[rev-vdW-DF2] reaction Co(EtCp)2* → Co(EtCp)* + (EtCp)* on Si-terminated CoSi2(111) precovered with 16.1 Si per nm², cell cross-section 1.49 nm^2 (remark: DFT didn't follow the whole path): r(Co···C) of the scissile bond in the transition structure = 2.05 Å, magnitude of the TS imaginary frequency with the slab atoms held fixed = 103 cm-1, Q_ads^TS (Bader, net) = -0.32 e, ZPVE correction to the forward barrier height = -0.13 eV